DFT results

Br2O6Sr (Cc, monoclinic) by r2SCAN -> volume 16 Å³ per atom